Computed values

CH2CHOH adsorbed on Cu(111) was studied in detailed balance with unit sticking on rev-vdW-DF2 (remark: this method missed its lab check on binding energies), where its log10 k_des (s⁻¹) at 200 °C equals 11.5, its log10 k_des (s⁻¹) at 300 °C equals 12.2 and its log10 k_des (s⁻¹) at 400 °C equals 12.7.
gaseous MnBr(CO)5 (name: bromopentacarbonylmanganese) was studied in ωB97M-V//ωB97X-D3(BJ), where its manganese 3d content of the orbital containing the added electron in the relaxed negative ion equals 37 %, its carbon 2p content of the orbital containing the added electron in the relaxed negative ion equals 22 %, its bromine 4p content of the orbital containing the added electron in the relaxed negative ion equals 20 %, its oxygen 2p content of the orbital containing the added electron in the relaxed negative ion equals 11 %, its carbon 2s content of the orbital containing the added electron in the relaxed negative ion equals 6 % and its contribution from outside the free atoms' occupied shells to the extra electron's orbital in the optimised anion equals 4 %.
the gas-phase ligand exchange NbF5 + BH3 → NbHF4 + BH2F was studied in PW6B95-D3(BJ)//ωB97X-D3(BJ) (remark: not checked against measurements), where its heat of reaction ΔH at 298 K equals 6.1 kJ mol⁻¹.
Within PBEsol on r2SCAN+rVV10 geometries, a ferroelectric Pca2_1 Hf₀.₅Zr₀.₅O₂(111) film sandwiched between Ti(0001) electrodes under short-circuit conditions (abrupt monodomain MFM stack, ordered alloy of 6 cation layers, hcp Ti strained to the ferroelectric's lattice, P with respect to cubic fluorite) (remark: the same calculation in HSE06 missed its lab check; the electrode is strained by up to 7.9%; an electrode reconstructed) is found to have an n-type Schottky barrier with polarisation pointing away from the interface of 0.85 eV, a Φn (P pointing toward the interface) of 0.95 eV, a p-type Schottky barrier with polarisation pointing away from the interface of 3.15 eV and a hole SBH at the interface on the head side of the polarization vector of 3.05 eV.
Within r2SCAN+rVV10 with HSE06 band edges, Si_As in α-As₂Te₃ (C2/m) (4i Wyckoff site, 6 Te neighbours, mean distance 2.87 Å, chemical potentials set to the elemental phases) (remark: not checked against measurements) is found to have a ΔHf (EF = E_VBM + Eg/2) of 0.32 eV and an energetically most favorable charge state, Fermi level halfway between VBM and CBM of 1 e.
Within HSE06 on r2SCAN geometries, an H atom (neighbours In at 1.86 Å (which has 5 O), In at 1.93 Å (5 O); nearest O at 2.47 and 2.51 Å) at an O vacancy holding one H (charge 0; as H on metal; the missing O was bonded to 3 In; nearest metals In at 1.6 Å, In at 2.1 Å, In at 2.4 Å, In at 3.1 Å and In at 3.8 Å) in non-crystalline In₂O₃ (remark: not checked against measurements; a learned potential made the glass; this form is never the stable one in HSE06) is found to have a ¹H Fermi contact hyperfine coupling of 10.1 MHz, a smallest-magnitude principal value of the ¹H hyperfine tensor of 9.1 MHz, a ¹H hyperfine coupling tensor principal component (intermediate in magnitude) of 9.4 MHz and a largest-magnitude eigenvalue of the ¹H hyperfine matrix of 12.0 MHz.
Within r2SCAN ΔSCF on r2SCAN+rVV10 geometries, a surface Zr atom (bonded to 6 O, and to F of the adsorbate; 1.7 Å below the adsorbate-free surface's top heavy atom; one of 3 alike) beside reacted NF3 (split into NO (with O from the slab, with no bond to the surface) and 3 × F (on Zr)) on hydroxylated monoclinic ZrO2(-111), with 4.5 bridging OH per nm² (coverage 0.75 per nm²) (remark: its lab check passed, but had no case like this; other products may be lower; less sure for a transition metal in a compound) is found to have a Zr 3d5/2 core-level shift with respect to the substrate line of 0.25 eV, a Zr 3d5/2 CLS in the initial-state approximation, relative to the substrate peak of 0.01 eV and a final-state relaxation term in BE(Zr 3d5/2) − BE(substrate Zr 3d5/2) of 0.24 eV.
the Ir(111) surface reaction AlH₃(N(CH₃)₃) → AlH₃ + N(CH₃)₃ (all species adsorbed) was studied in harmonic transition-state theory on r2SCAN+rVV10//rev-vdW-DF2 (remark: the same calculation in rev-vdW-DF2 missed its lab check on barriers; it probably has a faster way to split; only an estimate, as no saddle converged), where its base-10 logarithm of the forward reaction rate constant in s⁻¹ at 200 °C equals -6.0, its base-10 logarithm of the forward reaction rate constant in s⁻¹ at 300 °C equals -2.5, its base-10 logarithm of the forward reaction rate constant in s⁻¹ at 400 °C equals 0.0 and its log10 of the reaction probability per gas-surface collision at 300 °C equals 0.0.
crystalline InGaZnO₄ (R3m) at a substitutional Ge doping level of 1.4×10²¹/cm³ (Zn-site fraction 11.1%) (Ga/Zn layer-ordered crystal, periodic neutral dopants, pristine r2SCAN cell, no SOC) was studied in HSE06 on r2SCAN geometries (remark: not checked against measurements), where its ratio of free-electron concentration to dopant concentration equals 2 and its calculated host Eg without dopants equals 2.995 eV.
Within HSE06 on r2SCAN geometries, an O atom (bonded to 2 Ga and 2 Zn; 2.74 Å from the defect) at interstitial H (charge -1; as a hydroxyl; nearest metals Ga at 2.4 Å, Ga at 2.5 Å, Zn at 2.5 Å, Ga at 2.7 Å and Ga at 2.9 Å) in a-Ga-Zn-O (cation ratio Ga:Zn = 1:1) (remark: such values missed their lab check; a learned potential made the glass; metals trap two of the electrons, and in HSE06 such forms are almost never as stable as charge +1; includes a lasting rearrangement of the glass) is found to have a NQCC C_Q for ¹⁷O of -3.06 MHz.
Within r2SCAN+rVV10, the reaction N2(g) → N2* (addition to dangling bonds; one N atom bonds to each site) at two neighbouring top atoms (bare C and bare C) on 4H-SiC(0001̄) with H on all other sites (surface cell area 0.98 nm²) is found to have a zero-point vibrational energy (ZPVE) correction to the adsorption energy of the reactant before it reacts of 0.01 eV and a ΔE_ZPE of the product state, referenced to the separated reactants of 0.09 eV.
Within PBEsol ΔSCF on r2SCAN+rVV10 geometries, an N atom (in C12H34HfN4; bonded to 2 C and Hf; one of 2 alike) of reacted Hf(NEtMe)4 (turned into C12H34HfN4 (with H2 from the slab, on O)) on α-cristobalite SiO₂(101) surface with 4.9 single silanol groups per nm² (adsorption density 0.61 nm⁻²) (remark: not checked against measurements; other products may be lower) is found to have a XPS chemical shift of N 1s referenced to N bonded to 2 C and one Hf in TEMAHf vapor of 1.00 eV.
Within RPBE ΔSCF on r2SCAN+rVV10 geometries, a C atom (in C4H10AlO; bonded to 3 H and Al) of reacted AlMe2(OiPr) (split into C4H10AlO (on Co and Si) and CH3 (on Si)) on Si-terminated bare CoSi₂(111) surface (outermost trilayer Si-Co-Si) (adsorption density 0.91 nm⁻²) (remark: not checked against measurements; other products may be lower) is found to have a C 1s XPS chemical shift from C bound to 3 H and one Al in gas-phase (CH3)2AlOCH(CH3)2, with the work function of the surface before adsorption added of -0.70 eV.
P on N's site in wurtzite AlN (P63mc) (charge +3, spin 1/2, about C1 symmetry, nucleus: Al with 4 N at 1.87 to 2.01 Å, 3.06 Å from the atom with the most spin) was studied in PBEsol on HSE06 geometries (remark: a lower, rearranged state exists), where its ²⁷Al quadrupolar coupling constant equals 10.3 MHz and its N↑ − N↓ in the atom's Voronoi cell equals 0.008 electrons.
Within r2SCAN+rVV10 on rescaled r2SCAN geometries, hydrogen trapped by the aluminum vacancy in NiAl (Pm3̄m) (remark: not checked against measurements; the lone vacancy reconstructs, with one Ni atom moved from its own site to a site of Al) is found to have a common logarithm of the vacancy content per matrix atom that puts half of the H in H–vacancy complexes at 100 °C of -9.6, a common logarithm of the vacancy content per matrix atom that puts half of the H in H–vacancy complexes at 400 °C of -5.4 and a common logarithm of the vacancy content per matrix atom that puts half of the H in H–vacancy complexes at 800 °C of -3.4.
Within rev-vdW-DF2, cyclo[C(CCH)CHCHCHCH] adsorbed on Al/Ir-terminated IrAl(110) is found to have a net charge of the adsorbed species by Bader analysis of -1.07 e, a ΔΦ upon adsorption (1 adsorbate per 1.02 nm²) of -0.84 eV and a maximum harmonic vibrational wavenumber of the adsorbate of 3140 cm⁻¹.